First-principles data

According to DFT (r2SCAN), V$_2$RuPt (space group Cmmm, orthorhombic) has a calculated E$_g$ (with SOC) of 0.00 eV.
According to DFT (r2SCAN), Mg$_3$IrIn (space group P2$_1$/m, monoclinic) has a calculated E$_g$ (with SOC) of 0.00 eV.